DFT results

Crystal; Symmetry; System; Theory; Remark; Result
Sr₂GeO₄; P2₁/c; 300 K; DFT (r2SCAN); -; "frequency below which heat is carried (50%) 53 cm-1; frequency below which heat is carried (90%) 172 cm-1"
o-SiP₂; Pnma; -; r2SCAN+rVV10; -; "mean phonon frequency (Si) 358 cm-1; mean phonon frequency (P) 294 cm-1"
thallium gallium chloride (TlGaCl₄); Pnma; -; r2SCAN+rVV10; -; "nearest neighbours (Ga–Cl) 2.17 Å; nearest neighbours (Tl–Cl) 3.25 Å"
copper platinum fluoride (CuPt₂F₁₂); P-1; -; r2SCAN+rVV10; without LO-TO splitting; highest zone-center phonon 679 cm-1
half-Heusler VCoSn; -; -; DFT (r2SCAN); -; "highest phonon frequency 330 cm-1; highest longitudinal phonon frequency at gamma 330 cm-1; mean phonon frequency 208 cm-1; Debye temperature of the mean phonon frequency 398 K; widest phonon gap 27 cm-1; zero point energy 38.6 meV/atom"
Si₇C; P-43m; electrons; r2SCAN + spin-orbit coupling; The undoped crystal's own electrons and holes change the coefficient by 10 μV/K or more up to 10¹⁹ per cm³ at 300 K, up to 10²⁰ at 600 K and up to 10²⁰ at 900 K, and the second set's often at heavier doping and lower temperature too. Those values, of which some even have their sign reversed, hang on the overlap, and on giving electrons and holes the same relaxation time. r2SCAN can close a real gap. HSE06 gives these bands a gap of 0.20 eV; "Seebeck coefficient at 300 K (doping 1e+18 per cm³) 38 μV/K; Seebeck coefficient at 300 K (doping 1e+19 per cm³) 33 μV/K; Seebeck coefficient at 300 K (doping 1e+20 per cm³) -30 μV/K; Seebeck coefficient at 300 K (doping 1e+21 per cm³) -26 μV/K"
niobium oxide (NbO₂); P2₁/c; -; DFT (r2SCAN); -; "strongest infrared line 456 cm-1; strongest infrared line's intensity 789 km/mol; total infrared intensity 4499 km/mol; highest polar longitudinal frequency 743 cm-1"
NaEuAsS4; Ama2; -; DFT (r2SCAN); without LO-TO splitting; highest zone-center phonon 410 cm-1
rock-salt InN; -; -; HSE06 + spin-orbit coupling; -; "undoped carriers of each sign (600 K) 6.5e+15 per cm³; undoped carriers of each sign (900 K) 2.5e+17 per cm³"
lithium cobalt chloride (Li₆CoCl₈); Fm-3m; -; r2SCAN+U; -; "rms displacement along one axis at 0 K (Li) 0.106 Å; rms displacement along one axis at 0 K (Co) 0.049 Å; rms displacement along one axis at 0 K (Cl) 0.059 Å"
zinc beryllium telluride (ZnBeTe₂); P-4m2; electrons; HSE06 + spin-orbit coupling; -; "Seebeck coefficient at 300 K (doping 1e+18 per cm³) -347 μV/K; Seebeck coefficient at 300 K (doping 1e+19 per cm³) -166 μV/K; Seebeck coefficient at 300 K (doping 1e+20 per cm³) -76 μV/K; Seebeck coefficient at 300 K (doping 1e+21 per cm³) -48 μV/K"
SrCaLaSbO6; Pc; -; DFT (r2SCAN); -; highest polar longitudinal frequency 688 cm-1
sodium samarium telluride (NaSmTe₂); R-3m; -; r2SCAN+rVV10; without LO-TO splitting; highest zone-center phonon 163 cm-1
strontium calcium phosphide (Sr₂CaP₄); Fdd2; 300 K; r2SCAN+rVV10; -; "lattice thermal conductivity within one 100 nm grain (a) 1.6 W/(m K); lattice thermal conductivity within one 100 nm grain (b) 1.2 W/(m K); lattice thermal conductivity within one 100 nm grain (c) 1.7 W/(m K)"
calcium copper oxide (Ca₂CuO₃); Immm; O 1s core level; hybrid DFT (HSE06); -; binding energy from the valence band top 526.99 eV
Ta2O5; Cm; holes; r2SCAN + spin-orbit coupling; -; "Seebeck coefficient at 900 K (doping 1e+18 per cm³) 841 μV/K; Seebeck coefficient at 900 K (doping 1e+19 per cm³) 642 μV/K; Seebeck coefficient at 900 K (doping 1e+20 per cm³) 444 μV/K; Seebeck coefficient at 900 K (doping 1e+21 per cm³) 248 μV/K"
barium yttrium palladium oxide (BaY₂PdO₅); P4/mbm; electrons; HSE06 + spin-orbit coupling; -; "Seebeck coefficient at 300 K (doping 1e+18 per cm³) -739 μV/K; Seebeck coefficient at 300 K (doping 1e+19 per cm³) -540 μV/K; Seebeck coefficient at 300 K (doping 1e+20 per cm³) -343 μV/K; Seebeck coefficient at 300 K (doping 1e+21 per cm³) -151 μV/K"
SrPt5; P6/mmm; -; DFT (r2SCAN); -; resistivity at 300 K 17.0 μΩ cm
Ag6CrSiO8; I41/amd; holes; HSE06 + spin-orbit coupling; -; "Seebeck coefficient at 300 K (doping 1e+18 per cm³) 526 μV/K; Seebeck coefficient at 300 K (doping 1e+19 per cm³) 329 μV/K; Seebeck coefficient at 300 K (doping 1e+20 per cm³) 149 μV/K; Seebeck coefficient at 300 K (doping 1e+21 per cm³) 37 μV/K"
strontium molybdenum fluoride (SrMoF₆); R-3; -; hybrid DFT (HSE06); -; "electronic permittivity 2.09; refractive index 1.45; birefringence 0.022; reflectance below the gap 0.033; electronic polarisability 8.80 Å³ per formula unit"
NaPr₂(SO₄)₂F₃; C2/c; 300 K; DFT (r2SCAN); -; "cubic forces at classical thermal displacements percent of harmonic 13; four phonon percent of heat carrying phonons scattering 14; tunnelling percent of conductivity 25"
cesium lithium vanadium oxide (Cs₂LiVO₄); Cmc2₁; holes; HSE06 + spin-orbit coupling; The holes are so heavy that they may hop rather than move in bands, which the calculation assumes; "Seebeck coefficient at 600 K (doping 1e+18 per cm³) 822 μV/K; Seebeck coefficient at 600 K (doping 1e+19 per cm³) 623 μV/K; Seebeck coefficient at 600 K (doping 1e+20 per cm³) 425 μV/K; Seebeck coefficient at 600 K (doping 1e+21 per cm³) 226 μV/K"
Cu₂GaAlSe₂S₂; C2; -; DFT (r2SCAN); -; "elastic constant (C11) 134 GPa; elastic constant (C12) 65.1 GPa; elastic constant (C13) 36.2 GPa; elastic constant (C22) 109 GPa; elastic constant (C23) 64.0 GPa; elastic constant (C33) 133 GPa"
ZnGeF₆; P-31c; -; DFT (r2SCAN); -; "mean on site force constant (Zn) 162 N/m; mean on site force constant (Ge) 586 N/m; mean on site force constant (F) 162 N/m"
LaYbO₃ perovskite; -; -; DFT (r2SCAN); -; magnetic moment 0.20 μB/atom
NaLa2(CO3)3F; P-6m2; -; DFT (r2SCAN); -; "mean on site force constant (Na) 53 N/m; mean on site force constant (La) 194 N/m; mean on site force constant (C) 903 N/m; mean on site force constant (O) 388 N/m; mean on site force constant (F) 68 N/m"
Nd₂O₂S; P-3m1; holes; r2SCAN + spin-orbit coupling; -; "Seebeck coefficient at 300 K (doping 1e+18 per cm³) 561 μV/K; Seebeck coefficient at 300 K (doping 1e+19 per cm³) 366 μV/K; Seebeck coefficient at 300 K (doping 1e+20 per cm³) 190 μV/K; Seebeck coefficient at 300 K (doping 1e+21 per cm³) 70 μV/K"
strontium lanthanum hafnium oxide (SrLa₂HfO₆); R3; -; hybrid DFT (HSE06); -; "electronic permittivity 3.79; refractive index 1.95; birefringence 0.054; reflectance below the gap 0.103; electronic polarisability 18.3 Å³ per formula unit"
Ba₂GeS₄; Pnma; -; r2SCAN and r2SCAN+rVV10; -; "electronic permittivity 4.93; ionic permittivity 10.4; refractive index 2.22; birefringence 0.108; reflectance below the gap 0.144; electronic polarisability 25.5 Å³ per formula unit"
La₂OS₂; P2₁/c; -; DFT (r2SCAN); -; "rms displacement along one axis at 298 K (La) 0.080 Å; rms displacement along one axis at 298 K (O) 0.089 Å; rms displacement along one axis at 298 K (S) 0.094 Å"
BaVO₂(AsO₄); P2₁/c; electrons; r2SCAN + spin-orbit coupling; The electrons are so heavy that they may hop rather than move in bands, which the calculation assumes; "Seebeck coefficient at 900 K (doping 1e+18 per cm³) -785 μV/K; Seebeck coefficient at 900 K (doping 1e+19 per cm³) -586 μV/K; Seebeck coefficient at 900 K (doping 1e+20 per cm³) -387 μV/K; Seebeck coefficient at 900 K (doping 1e+21 per cm³) -183 μV/K"
CuBC₄N₄; P-43m; -; DFT (r2SCAN); -; "mean on site force constant (Cu) 101 N/m; mean on site force constant (B) 488 N/m; mean on site force constant (C) 822 N/m; mean on site force constant (N) 690 N/m"